[rev-vdW-DF2] CH₃CH₂O adsorbed on Rh(111) precovered with hexafluoroacetylacetonate at 1.3 per nm², 1.57 nm² cell, hfac: hexafluoroacetylacetonate: q_ads (Bader) = -0.33 e, ΔΦ_ads = -0.33 eV, upper end of the adsorbate's harmonic vibrational spectrum = 3012 cm-1
[r2SCAN+rVV10] Pd adatom/4H-SiC(0001):H (one H on each outermost Si), with any surface reaction taken into account (remark: this method missed its lab check; it reacts with the surface, and a lower structure may well be missing): single-atom adsorption strength relative to the gas-phase atom (higher = more strongly bound) = 2.72 eV
[r2SCAN with HSE06 band edges] normal spinel magnesium aluminum oxide, point defect Se_{O}, under the most favourable growth conditions for the dopant, Δμ_Se = -0.04 eV and Δμ_O = -3.33 eV relative to the elemental phases (remark: not checked against measurements): defect formation energy at the valence band maximum (q = +2) = -0.27 eV, defect formation energy at the valence band maximum (q = +1) = 1.38 eV, defect formation energy at the valence band maximum (q = 0) = 3.68 eV, formation energy with the Fermi level at midgap = 3.68 eV
[DD-r2SCAN] diamond cubic Si (Fd-3m), Pt on Si's site next to interstitial F, net spin 1 μB at charge 0 and 0 μB at charge -1, in a metastable form at charge 0 (remark: such values missed their lab check): emission FWHM at 0 K for electron capture in charge state 0 = 0.12 eV, full width at half maximum of the emission band at 0 K for hole capture at charge -1 = 0.10 eV
[PBEsol ΔSCF on r2SCAN+rVV10 geometries] Al₂O₃ (amorphous, bare surface), Cl atom (bonded to Al of the surface) of reacted SiMe3Cl (split into C3H9Si (on O) and Cl (on Al)), at a coverage of 0.90/nm² (remark: not checked against measurements; one small patch, and a learned potential made the glass; other products may be lower): ΔBE(Cl 2p3/2) relative to gas-phase (CH3)3SiCl (Cl bonded to Si) = -0.91 eV
[HSE06 on r2SCAN geometries] amorphous indium zinc oxide with an atomic In:Zn ratio of 1:3, Zn atom (bonded to 4 O; 3.89 Å from the defect) at an O vacancy holding one H (charge +1; as H on metal; the missing O was bonded to 1 In and 3 Zn; nearest metals Zn at 1.8 Å, In at 2.1 Å, Zn at 2.5 Å, Zn at 2.6 Å and Zn at 2.9 Å) (remark: such values missed their lab check; a learned potential made the glass): zinc-67 quadrupolar coupling C_Q = 15.1 MHz
[r2SCAN-D4//ωB97X-D3(BJ)] homogeneous gas reaction SiH(CH₃)₃ + SiHCl → CH₃SiH(CH₃)SiHClCH₃ (bond insertion) (remark: the same calculation in ωB97M-V missed its lab check on activation energies): enthalpy barrier at 298 K with respect to the free reactants on the singlet potential energy surface = 41.7 kJ/mol
[rev-vdW-DF2] hydroxylated (101) face of α-cristobalite SiO₂ with 4.9 OH nm⁻² present as single silanols, band of the O-H stretch of weakly hydrogen-bonded OH bonded to Si (the higher in wavenumber of 2 such; one mode per cell) at the reacting site before the step Mg-O-H* + Hf(NMe2)4 → Mg-O-Hf(NMe2)3* + HNMe2 (earlier: MgCp2 binds at O-H and loses Cp as CpH, then H2O replaces the grafted group's Cp with OH, releasing CpH), 1.6 nm² per periodic cell (remark: other bonds also changed, which the equation doesn't show): mean length of the bonds involved in the stretch = 0.981 Å